First-principles data

DFT (r2SCAN) run on In-Ga-O in the amorphous phase (In:Ga at. ratio 2:1), O atom (bonded to 3 In and 1 Ga at 1.91 to 2.47 Å), defect-free, quenched sample 6 (remark: such values missed their lab check; a learned potential made the glass) finished: oxygen-17 quadrupolar coupling C_Q = 2.06 MHz, asymmetry parameter of the nuclear quadrupole interaction = 0.88
DFT (r2SCAN) run on tungsten (W) in Pm-3n, C_i migration, at the highest saddle for diffusion in three dimensions, C next to 5 W finished: net Bader charge of carbon = -1.45 e, C Bader volume = 9.1 Å3